DFT results

At the rev-vdW-DF2 level, subsurface B_i beneath Al/Ni-terminated NiAl(110) (1.4 B atoms/nm², most stable site up to 2.15 Å deep) shows a vibrational wavenumber of B in the frozen host (lowest of its three modes) of 479 cm⁻¹, a wavenumber ν̃ of the second highest of three localised boron vibrations in a static lattice of 530 cm⁻¹ and a B vibrational frequency (highest of three modes, frozen lattice) of 595 cm⁻¹. According to RPA+rSE@PBEsol//r2SCAN+rVV10, aniline adsorbed on bare α-quartz SiO2(0001), closed by siloxane bridges (coverage 0.70 per nm², intact) (remark: not checked against measurements) has an electronic adsorption energy ΔE_ads, exothermic negative of -0.45 eV. At the transition-state theory on r2SCAN+rVV10 level, the reaction [C6H6N]* + MoO2Cl2 → Cl* + [C6H6N]MoO2Cl at a full inhibitor layer of aniline (bound by aniline + OH* → C6H6N* + H2O; 4.3 per nm²) on amorphous InGaZnO4 with 6.9 OH per nm² (1.16 nm² cell, gas at 10 Pa) (remark: not checked against measurements; from a constrained structure, not a true saddle; one patch of a glass that a learned potential made; the slab has a lower form; with estimated vibrations) shows a log10 of the site-normalised net rate (s⁻¹) at 250 °C, parallel reactions not considered of -1.8, a log10 of the site-normalised net rate (s⁻¹) at 400 °C, parallel reactions not considered of -1.4 and a log10 of the site-normalised net rate (s⁻¹) at 550 °C, parallel reactions not considered of -1.1. At the ωB97M-V//r2SCAN+rVV10 level, dicobalt hexacarbonyl tert-butylacetylene adsorbed on bare AlN(10-10) (coverage 0.59 per nm², reacted: 2 of its C on 1 N, 4 of its O on 1 Al, 1 of its Co on 1 Al, rearranged, and in the adsorbate 1 C-C and 1 Co-C bonds formed) (remark: not checked against measurements; other products may be lower) shows an adsorption energy with surface reaction, referenced to the gas-phase molecule (exothermic negative) of -6.34 eV. At the r²SCAN level, Co at the coincidence interface of Ru(0001) with Si-terminated 3C-SiC(111) (one solute atom per 0.76 nm², matched at 4:3 surface cells, rotated by 30°, SiC strained by 1.4% and 1.4%) (remark: this method missed its lab check; an idealized interface, with no sites tried inside the SiC) shows a Rice-Wang change in cleavage work per impurity atom (negative when embrittling), impurity left on the Ru side of the cleaved interface of -0.08 eV and a Δ(2γ_int), solute on the Ru fracture surface of -0.02 J m-2. According to r2SCAN+rVV10//rev-vdW-DF2, the reaction WCl5* + H* → WCl4* + HCl* on W(110) (remark: the same calculation in rev-vdW-DF2 missed its lab check; the barrier may be far too high, as the path may not begin at the reactant's lowest pose; only an estimate, as no saddle converged) has an activation barrier with respect to the separately adsorbed reactants of 2.44 eV. At the LC-ωPBE-D3(BJ)/SMD//B3LYP-D4 level, the aqueous oxidation of the Si-Si bond of Si(OH)3-SiH3 (a cluster model of silicon) by HOCl (3 further explicit waters, etchant at 1 mol/L, one-step oxidation) (remark: this method missed its lab check) shows a Gibbs free energy barrier at 25 °C (largest rise from the reactants or any preceding minimum) of 78.5 kJ/mol and a log10 of the Eyring rate constant per bond (s⁻¹) at 25 °C and 1 M etchant of -1.0. According to r²SCAN, the Ti vacancy on the Si/Ti-terminated (010) surface of FeB-type TiSi (ideal cut) (remark: not checked against measurements; may include the magnetism of the slab's underside; uses lower magnetic states in which it wasn't relaxed; this ideal face wouldn't be stable in equilibrium) has an effective formation energy (stoichiometric bulk reference, 300 °C) of 0.49 eV. At the ωB97M-V/SMD//B3LYP-D4 level, the third transition state in the aqueous cleavage of the Si-N bond of Si(OH)3-NH2 (a cluster model of silicon nitride) by water (6 further explicit waters, in pure water, associative path; at this point: 2 H transfers) shows a Si-N WBO (bond to leaving group) of 0.44, an IAO charge on the central Si atom of 1.86 e and an IAO-derived partial atomic charge on the N being displaced of -0.76 e. According to HSE06 on r2SCAN geometries, a Ga atom (bonded to 4 O; 2.43 Å from the defect) at an O vacancy holding two H (charge +2; as one H on metal and a hydroxyl; the missing O was bonded to 3 Ga; nearest metals Ga at 1.8 Å, Ga at 1.9 Å, Ga at 2.4 Å, Ga at 3.1 Å and Ga at 3.5 Å) in Ga2O3 in the amorphous phase (remark: such values missed their lab check; a learned potential made the glass) has a ⁷¹Ga quadrupole coupling C_Q (eQV_zz/h) of -13.5 MHz. At the LAK level, the tantalum boride Ta3B4 [Immm] (r2SCAN structure, axes a < b < c) shows a Fermi velocity averaged over the Fermi surface of 8.17 ×10⁵ m/s. At the r2SCAN-D4//ωB97X-D3(BJ) level, the reaction HfF(NH3)(g) + e⁻ → HfF⁻(g) + NH3(g) (remark: not checked against measurements) shows a thermodynamic threshold energy at 0 K of 0.70 eV.